First-principles data

r²SCAN+D3(BJ) run on Sb3GaSe4Te2, sheet (remark: doubtful) finished: electron affinity χ = 4.59 eV
PBEsol run on CdZn2Te3 in I-4m2, (100) facet, slab thickness = 11.0 Å finished: electron affinity χ = 3.66 eV